DFT results

## monoclinic Hg2SrO2Cl2 (#14)
r2SCAN results
calculated spin-orbit-corrected direct band-gap energy: 2.18 eV

## C16H10CdCl2N10S2 (P-1)
r2SCAN+rVV10 results
hole effective mass at 23° from the a axis: 2.0 m₀
hole mass along an axis tilted 13° from [110]: 6.0 m₀